| crystal | case | functional | remark | result |
|---|---|---|---|---|
| freestanding HfO2 membrane with (001) faces and 6 cation layers, derived from the monoclinic P21/c polymorph | 2×1 cell, bare, doped with 2 Sc for Hf and 1 O vacancy per 53 Å² cell, dopants in the outermost cation layer | PBEsol on r²SCAN+rVV10 geometries | not checked against measurements | solution energy (taking up bixbyite Sc2O3 and giving off monoclinic HfO2) -0.187 eV per Sc; change on doping in the vacuum-level step (face near the dopants minus far face) -0.27 eV |
| freestanding (110)-oriented rutile TiO2 (P42/mnm) film 6 cation layers thick | 2×1 cell, bare, doped with 2 Sc for Ti and 1 O vacancy per 38 Å² cell, dopants in the outermost cation layer | r²SCAN on r²SCAN+rVV10 geometries | not checked against measurements | solution energy (taking up bixbyite Sc2O3 and giving off rutile TiO2) 0.775 eV per Sc; change on doping in the vacuum-level step (face near the dopants minus far face) -0.67 eV |